At the HSE06 on r2SCAN geometries level, an O atom (bonded to 1 Ga and 3 Zn; 2.94 Å from the defect) at an O vacancy holding two H (charge 0; as two H on metals; the missing O was bonded to 2 In, 1 Ga and 1 Zn; nearest metals In at 2.1 Å, Zn at 2.2 Å, Ga at 2.3 Å, In at 2.6 Å and Zn at 3.0 Å) in amorphous-phase InGaZnO₄ (remark: such values missed their lab check; a learned potential made the glass) shows a quadrupole coupling C_Q of ¹⁷O of 4.71 MHz.